First-principles data

HSE06 hybrid DFT run on bixbyite indium oxide (Ia-3, no. 206), Ni dopant on an In site, charge -1, spin 1, on the In site with 6 O at a mean 2.18 Å, about S6 symmetry finished: net spin on all the In atoms = 0.01 electrons, net spin on all the Ni atoms = 1.76 electrons, net spin on all the O atoms = 0.23 electrons
optB88-vdW//rev-vdW-DF2 run on Ru(cyclo[CH2CHCHCHCHCH]) adsorbed on Ru/Si-terminated CsCl-type RuSi(110) (remark: the same calculation in rev-vdW-DF2 missed its lab check) finished: formation energy (against Ru(s), CH4(g) and H2(g)) = 6.12 eV
rev-vdW-DF2 run on CHC on Rh(211), 1.07 nm² cell finished: work function (7.5 per nm²) = 4.09 eV, mean Bader charge per adsorbate (7.5 per nm²) = -0.47 e
PBEsol + Boltzmann transport with a constant relaxation time run on Li4RhH4 (I4/m), r2SCAN structure (remark: the same calculation in r2SCAN missed its lab check on Hall coefficients for a constant mean free path; a component's sign depends on the scattering that is assumed) finished: ordinary weak-field Hall coefficient at 295 K (negative if electron-like) (field along a) = -0.006 ×10⁻¹⁰ m³/C, ordinary weak-field Hall coefficient at 295 K (negative if electron-like) (field along c) = -6.79 ×10⁻¹⁰ m³/C, ordinary weak-field Hall coefficient at 295 K (negative if electron-like) (averaged over directions) = -2.27 ×10⁻¹⁰ m³/C
PW6B95-D3(BJ)//ωB97X-D3(BJ) run on gas-phase formation of Ta(SiCl3)Cl4 and SiCl4 from TaCl5 and Si2Cl6 by silylation (remark: not checked against measurements) finished: reaction enthalpy at 298 K = 24.2 kJ/mol
PBE0-D3(BJ)//ωB97X-D3(BJ) run on the gas-phase dissociative ionization e⁻ + RhCp(CO)(PMe3) → RhCp(CO)⁺ + PMe3 + 2 e⁻ (remark: not checked against measurements) finished: thermochemical threshold energy at 0 K = 9.41 eV
optB88-vdW//rev-vdW-DF2 run on AlH2Br adsorbed on Al-terminated Al3Ta(110) (remark: the same calculation in rev-vdW-DF2 missed its lab check) finished: adsorption energy (negative if bound) = -2.12 eV, formation energy (against Al(s), HBr(g) and H2(g)) = -2.50 eV
B2GP-PLYP-D3(BJ)//ωB97X-D3(BJ) run on the gas-phase dissociative electron attachment e⁻ + HfF4(C2H4) → HfF3(C2H4) + F⁻ (remark: not checked against measurements) finished: thermochemical threshold energy at 0 K = 2.78 eV
RPBE on r2SCAN geometries run on Al3Sc (Pm-3m), Mg migration by the vacancy mechanism, on Al's site, paired with a vacancy of Al (remark: not checked against measurements) finished: solute-vacancy binding energy (positive if they attract) = -0.05 eV
r2SCAN+rVV10 run on a free-standing (011) film of 6 cation layers cut from polar orthorhombic (Pca21) ZrO2, polar axis c, 1×2 cell, with 1 × (O²⁻ added on the positive face and O²⁻ taken off on the negative face) per 76 Å² cell (remark: not checked against measurements; rough, as the bare film leaves this phase) finished: energy change from the bare film (per pair of charges put on the faces, negative if favorable) = 2.562 eV
LAK on r2SCAN geometries run on amorphous In-Ga-Zn-O (In:Ga:Zn = 2:1:1), In atom (bonded to 5 O; 3.96 Å from the defect) at an O vacancy holding one H (charge +1; as H on metal; the missing O was bonded to 1 In, 1 Ga and 1 Zn; nearest metals Ga at 1.8 Å, In at 2.3 Å, Zn at 2.6 Å, Ga at 3.3 Å and Zn at 3.5 Å) (remark: such values missed their lab check, which had only other elements; a learned potential made the glass) finished: quadrupole coupling C_Q of ¹¹⁵In = -345 MHz
r2SCAN+rVV10 run on amorphous SiO2 functionalized with Si-CH3 at 4.1 groups per nm², etch step (*O)3Si(CH3) + HF(g) + NH3(g) → (*O)3SiF + CH4(g) + NH3(g) (HF replacing CH3, with NH3 as the proton's relay), at the Si that starts bonded to O at 1.62, O at 1.64, O at 1.67 and C at 1.85 Å, whose 1.85 Å bond breaks, 1.45 nm² cell (remark: not checked against measurements; one patch of a glass that a learned potential made; one site of one small amorphous model) finished: co-adsorption energy of both molecules before reaction (negative if bound) = -1.14 eV
optB88-vdW//rev-vdW-DF2 run on dissociation of adsorbed cyclo[C(CH2CH3)CH2CH2CH2CH2CH] into cyclo[C(CH2CH3)CH2CH2CH2CHCH]* and H* on Mo(321) (remark: the same calculation in rev-vdW-DF2 missed its lab check) finished: activation barrier from the adsorbed reactant = 0.30 eV, energy of the transition state relative to the gas-phase reactant = -1.60 eV
PW6B95-D3(BJ)//ωB97X-D3(BJ) run on gas-phase reaction CoCp(CO)2 + Si(CH3)(OSiH3)3 → Co(CH3)(CO)2 + Si(OSiH3)3(cyclo[CHCHCHCHCH]), second reactant: a molecular model of a methyl; surface modeled: a low-k organosilicate (remark: not checked against measurements) finished: transition-state enthalpy at 298 K (relative to the separated reactants, singlet path, step 2 of 2) = 259.3 kJ/mol
r2SCAN-D4//ωB97X-D3(BJ) run on reactant complex of the gas-phase ligand exchange SiH3N(CH3)2 + AlH3 → SiH4 + AlH2(N(CH3)2), singlet (remark: not checked against measurements) finished: enthalpy at 298 K relative to the separated reactants = -115.8 kJ/mol
r2SCAN+rVV10 run on benzotriazole adsorbed on Si(100)-(2×1), with one OH and one H on each dimer, and every OH on the same side of the row, coverage 0.85 per nm², intact finished: shortest hydrogen bond (O-H···N, from the surface's H to the acceptor) = 1.82 Å, largest change in N-N bond length on adsorption = -0.014 Å
rev-vdW-DF2//r2SCAN+rVV10 run on amorphous Al2O3 with 7.2 OH per nm², MoO2Cl2 adsorbed on a full inhibitor layer of 1,2,4-triazole (bound by triazole + OH* → C2H2N3* + H2O; 2.7 per nm²), 1.11 nm² cell (remark: not checked against measurements; one patch of a glass that a learned potential made; the slab has a lower form) finished: molecular adsorption energy (negative if bound) = -1.14 eV
optB88-vdW//rev-vdW-DF2 run on reaction cyclo[CH2CH2CH2CH2CH2]* → cyclo[CH2CH2CH2CH2CH]* + H* on Mo/N-terminated β-Mo2N(001) (remark: not checked against measurements) finished: reaction energy (each species adsorbed separately) = -0.12 eV
DFT-LDA run on perovskite SrTiO3 with 2 substitutional Y_Sr and 1 V_Sr in 8 formula units, lowest arrangement found, stress-free, space group Pmm2, pseudocubic axes a ≤ b ≤ c (remark: not checked against measurements; omits the quantum motion that keeps real SrTiO3 non-polar; includes local shifts around the defects) finished: mean polar displacement of Ti along a = 0.000 Å, mean polar displacement of Ti along b = 0.000 Å, mean polar displacement of Ti along c = 0.172 Å
r2SCAN+rVV10 run on wurtzite AlN with Lu on 16.7% of the cation sites, (0001) film at -2% biaxial strain, one quasi-random Al40Lu8N48 cell finished: mean Born effective charge of Al (perpendicular to c) = 2.57 e, mean Born effective charge of Al (along c) = 2.69 e, mean Born effective charge of Lu (perpendicular to c) = 2.88 e, mean Born effective charge of Lu (along c) = 3.08 e, mean Born effective charge of N (perpendicular to c) = -2.63 e, mean Born effective charge of N (along c) = -2.76 e
r2SCAN+rVV10 run on t-phase ZrO2 (space group P42/nmc) with 12.5 cation% Lu and 12.5 cation% Nb, stress-free, one quasi-random Zr24Lu4Nb4O64 cell finished: effective coordination number of Lu = 7.7, mean bond length of Lu = 2.278 Å, effective coordination number of Zr = 6.8, mean bond length of Zr = 2.156 Å, effective coordination number of Nb = 4.3, mean bond length of Nb = 1.913 Å
rev-vdW-DF2//r2SCAN+rVV10 run on CoCp2 adsorbed on bare anatase TiO2(101), coverage 0.86 per nm², intact (remark: not checked against measurements; the gap nearly closes, so it's sensitive to the cell and method) finished: adsorption energy (negative if bound) = -1.24 eV
HSE06 (partly with r2SCAN force constants) + T-matrix run on zinc blende aluminum phosphide, In dopant on an Al site, neutral (remark: not checked against measurements) finished: resonant phonon-scattering frequency = 2.4 THz
PBEsol ΔSCF on r2SCAN+rVV10 geometries run on gaseous silylene (SiH2), Si atom (bonded to 2 H), isolated molecule finished: core-level Si 2p3/2 binding energy (from the vacuum level, calibrated to one measured line) = 108.42 eV, core-level Si 2p3/2 binding-energy shift (relative to Si bonded to 4 H in gaseous SiH4) = 1.32 eV